DFT results

PBEsol gives Al3GaO4 (C2, No. 5) a mean interatomic distance between gallium and its 4 nearest neighbouring atoms of 2.069 Å and a mean interatomic distance between aluminum and its 4 nearest neighbouring atoms of 1.914 Å.
N12 predicts that the (001) surface of Mg5ZnGa6 (Immm) (6.3 Å film) (remark: doubtful: it includes the strain energy of another functional's geometry) has a surface energy γ of 0.9 J m⁻².
PBEsol predicts that Fe on the Co site in CoPd5 (R32, No. 155) (substitution level 1/4) has a density of electronic states g(E) within roughly 0.4 eV on either side of the Fermi level of 1.309 states/eV per atom, a spin polarization near the Fermi level of -43.24 %, a cell spin magnetic moment of 16.16 μ_B and a maximum site-projected spin moment of 3.339 μ_B.
r²SCAN gives the neutral Al vacancy (11-fold site) in γ-brass Cu9Al4 (simulation box of 52 atoms) an average nearest-neighbor outward relaxation at the defect site of -0.090 Å and a maximum atomic displacement in the host lattice of 0.274 Å.
PBEsol gives the (10-11) face of Cr2Rh2C (R-3m, No. 166) (slab thickness = 7.0 Å) a surface energy γ of 2.7 J m⁻².
LDA gives a neutral O vacancy (next to 2 Cd, 2 Mg and 2 Zn) in Mg6CdZnO8 (Cmmm) (32-atom cell, from the pure elements) a defect formation energy of 4.0 eV.
r2SCAN+SOC predicts that Ta4AlC3 MAX phase has a density of electronic states g(E) within roughly 0.4 eV on either side of the Fermi level of 0.304 states/eV per atom.
r²SCAN gives the (001) face of MgZrCo (Cmcm, No. 63) (slab thickness = 11.9 Å) a surface energy γ of 1.7 J m⁻².
PBEsol predicts that the (001) face of Sc3Se (Cmcm, No. 63) (slab thickness = 4.2 Å) has a density of electronic states g(E) within roughly 0.2 eV on either side of the Fermi level of 1.675 states/eV per atom.
r²SCAN gives Ti on the Hf site in Hf4ZrN4 (I4/m, No. 87) (substitution level 1/16) a substitution energy of 0.0 eV.
EV93 predicts that the (010) face of CsCNSe (Pnma, No. 62) (slab thickness = 15.9 Å) has an ionisation energy of 4.7 eV.
LDA predicts that Tl on the Al site in Ag7Al (Fm-3m, No. 225) (substitution level 1/4) (remark: doubtful: it includes the strain energy of another functional's geometry) has a substitution energy of 0.7 eV.
r²SCAN predicts that In6Te3SeS4 (P1) has a heat of formation of -0.5 eV atom⁻¹.
r²SCAN gives In on the Zn site in NaLiZnO2 (P3m1, No. 156) (substitution level 1/9) an a-axis length of 3.300 Å, a unit cell dimension c of 5.846 Å, an average distance from the dopant site to its 4 nearest neighbors of 2.118 Å and a change in average atomic volume of 3.089 %.
PBEsol gives a neutral N vacancy (next to 6 Zr) in CaZr3N4 (P63/mmc) (48-atom cell, from the pure elements) a defect formation energy of 3.4 eV.
r2SCAN+D3(BJ)-ATM gives Se on the Br site (site 1 of 2) in Cs4AuBr3 (Cmmm, No. 65) (substitution level 1/12) a cell spin magnetic moment of 1 μ_B and a maximum site-projected spin moment of 0.852 μ_B.